First-principles data

When the complex formed by a C substitutional on P and antisite P on the In sublattice (C_P–P_In) in cubic indium phosphide (F4̄3m, cubic) (charge 0, spin 1/2, about Cs symmetry, nucleus: In with 4 P at 2.56 to 2.58 Å, 2.58 Å from the atom with the most spin) is calculated with HSE, the Voronoi atomic spin population ρ is 0.042 electrons, the s-orbital spin population in the atom's PAW sphere is 0.009 electrons, the p contribution to the site's PAW-sphere spin magnetisation is 0.017 electrons and the d-orbital spin population in the atom's PAW sphere is 0.007 electrons.